monoclinic ZrO₂ (#14), nearest-neighbor Y_{Zr}–Ti_{Zr} pair, charge 0, spin 1/2, about C1 symmetry, nucleus: O with 3 Zr at 2.05 to 2.17 Å, 2.7 Å from the atom with the most spin by PBEsol on HSE06 geometries (remark: a lower, rearranged state exists) => isotropic ¹⁷O HFCC -3.32 MHz, uniaxial hyperfine constant b of the oxygen-17 nucleus (A∥ = a + 2b) -8.77 MHz, electric quadrupole interaction constant eQV_zz/h of O-17 -0.56 MHz, local spin population from Voronoi analysis 0.056 electrons
polar orthorhombic (Pca21) HfO2 with La on 6.25% of the cation sites and Nb on 6.25% of the cation sites, clamped to the polar phase's (001) plane at 0% biaxial strain, in its own lowest orientation, one quasi-random Hf28La2Nb2O64 cell by DFT-LDA (remark: not checked against measurements) => ΔE relative to the polar Pca2_1 film 0.0 meV per formula unit
thermal ALD growth of RuAl (RuCl₄ → AlH₃(N(CH₃)₃)) on RuAl(110) with mixed Al/Ru termination, doses: 10 Pa for 2 s then 100 Pa for 10 s, with 5 s purges by a mean-field microkinetic model on RPBE//rev-vdW-DF2 (worse than guessing on published processes) (remark: this model missed its lab check; growth from the precursor alone may be false; some by-products' volatility is assumed; the cycles deposit an excess of the co-reactant's metal, off the film's composition, with solid C favoured; the amount may depend on the film's assumed reach; the co-reactant alone keeps depositing its own metal) => net Al atom uptake per ALD cycle at 300 °C 1.2e+07 atoms/nm², net Ru atom uptake per ALD cycle at 300 °C 21 atoms/nm², net Al atom uptake per ALD cycle at 400 °C 1.1e+07 atoms/nm², net Ru atom uptake per ALD cycle at 400 °C 19 atoms/nm²
non-crystalline In–Ga–Zn oxide with [In]:[Ga]:[Zn] = 2:3:1, O atom (bonded to 1 In, 2 Ga and 1 Zn at 1.91 to 2.22 Å), quenched structure 7, no defects by HSE06 on r2SCAN geometries (remark: such values missed their lab check; a learned potential made the glass; the sign means little, as η is near 1) => C_Q (e²qQ/h) of ¹⁷O 2.86 MHz
the product complex of the gas-phase ligand exchange ScCp2Cl + GeH4 → ScHCp2 + GeH3Cl, singlet by ωB97X-D3(BJ) => Ge–Cl distance (bond formed in the reaction) 2.27 Å, MBO of the Ge–Cl bond that forms in the reaction 0.82
Re_3/ML-WS₂ (ML = monolayer), lowest total energy among the structures sampled, no cluster-surface reaction by DFT (PBEsol) (remark: the same calculation in r2SCAN+rVV10 missed its lab check; rests on an intact structure that is metastable against reacting with the surface) => energy per atom relative to the bulk metal 4.26 eV, average binding energy per atom of the supported cluster, free-atom reference (positive = bound) 4.53 eV
0°-aligned BN bilayer undergoing interlayer slip from Ab-Bc to Ab-Ca stacking, at 4 GPa vertical pressure, sites listed from the bottom up, capitals for anions by rev-vdW-DF2 (remark: not checked against measurements; this method probably binds layers somewhat too strongly) => E_barrier for interlayer sliding 8.98 meV per unit cell, sliding energy barrier per unit area 1.648 meV/Å^2
shorted capacitor of (0001)-oriented wurtzite-type GaN with (001)-oriented, RuO₂-terminated SrRuO₃ electrodes, 8 cation layers, ideal cubic perovskite SrRuO₃ strained to fit the film, single domain by RPBE on r2SCAN+rVV10 geometries (remark: the same calculation in HSE06 missed its lab check; an electrode reconstructed; an interface reacted; a band edge may be pinned at the Fermi level; in GaN, electron barriers came out too high and hole barriers too low) => electron injection barrier at the electrode from which the polarization points away 1.35 eV, electron barrier height for polarization directed toward the interface 0.24 eV, hole barrier Φh at the interface with negative bound polarization charge 0.68 eV, hole SBH at the interface on the head side of the polarization vector 1.79 eV
the reaction SiH3Cl* → SiH2Cl* + H* on Si-terminated MnP-type RhSi(011) (axes b < a < c) precovered with 10.1 F per nm², 1.58 nm² cell by optB88-vdW//rev-vdW-DF2 (remark: the same calculation in rev-vdW-DF2 missed its lab check on clean surfaces' barriers; the surface itself rearranges; the layer rearranges into a lower form than its reference; an adsorbed state may be short-lived; the layer has a lower arrangement that the search missed; the saddle has no imaginary mode on a rigid slab; counts from the reactant's rearranged layer; may include a further rebuilding of the surface; the saddle is mainly another motion than the bond's breaking) => energy barrier for the surface reaction from the adsorbed initial state 0.10 eV
β-Ga₂O₃ (#12), nearest-neighbor Vac_{O}–Al_{Ga} pair, 3 Ga around the O site (mean 1.91 Å) and 6 O around the Ga site (mean 2.00 Å), M = 1 μ_B for charge +1, 0 μ_B for charge 0, charge 0 in its metastable form by r2SCAN + one-dimensional multiphonon theory with HSE06 coupling (remark: one charge is never the lowest (negative U); the pair isn't bound at some charges; the host also self-traps holes; from an extrapolated curve; such values missed their lab check badly, and real capture can be far faster) => hole capture cross section by direct multiphonon emission at 300 K for the defect in charge state 0 2.7e-15 cm²
bare Au(111), band of the symmetric Si-C stretch of CH3 bonded to Si (one mode per cell) at the reacting site after the step SiMe3(NMe2) → SiMe3* + NMe2*, 1.2 nm² cell by rev-vdW-DF2 (remark: the real surface's full reconstruction is left out; the product may have lower forms) => d_avg of the bonds involved in the stretching mode 1.884 Å
OH-terminated amorphous InGaZnO₄ (6.9 OH nm⁻²), O atom (in BClHO; bonded to H and B; donating an H bond to O) of the adsorbed product of the step O-BCl2* + H2O → O-BCl(OH)* + HCl (earlier: BCl3 binds at O-H and loses Cl as HCl), adsorbed at an areal density of 0.86/nm² by PBEsol ΔSCF on r2SCAN+rVV10 geometries (remark: not checked against measurements; one small patch, and a learned potential made the glass; the surface is metastable, as it has a lower form; the product may have lower forms) => XPS chemical shift of O 1s vs. O bonded to 2 H in H₂O(g) -3.16 eV
In-Zn-O in the amorphous phase (In:Zn at. ratio 1:1), Zn atom (bonded to 4 O; 3.44 Å from the defect) at an O vacancy (charge +2; the missing O was bonded to 4 In; nearest metals In at 2.3 Å, In at 2.5 Å, In at 2.7 Å, In at 2.8 Å and Zn at 3.1 Å) by DFT (r2SCAN) (remark: such values missed their lab check; a learned potential made the glass; includes a lasting rearrangement of the glass) => ⁶⁷Zn quadrupole coupling C_Q (eQV_zz/h) 16.5 MHz, asymmetry parameter η of the electric field gradient tensor 0.24
Ga-Zn-O in the amorphous phase (Ga:Zn at. ratio 5:1), O atom (bonded to 2 Ga and 1 Zn at 1.81 to 2.03 Å), quenched structure 3, no defects by DFT (r2SCAN) (remark: such values missed their lab check; a learned potential made the glass) => C_Q (e²qQ/h) of ¹⁷O 4.41 MHz, asymmetry parameter η of the electric field gradient tensor 0.29
a-HfO₂/a-Al₂O₃ interface with a nearby oxygen vacancy, within non-crystalline HfO₂, 0.9 Å from interface no. 1 by DFT (r2SCAN) (remark: one site in one model; the defect moves or rebonds away from this site; a lower structure may be missing; the same calculation in HSE06 missed its lab check) => thermodynamic charge-state transition energy (+2/0) measured from the valence band top of amorphous HfO₂ 3.28 eV
B-Nb₂O₅ (#15), B_{Nb} by DD-RSH-CAM => triple donor level (3+/2+) above Ev 1.11 eV, triple donor level (3+/2+) below Ec 3.70 eV, transition level (2+/2−) above Ev 2.47 eV, transition level (2+/2−) below Ec 2.35 eV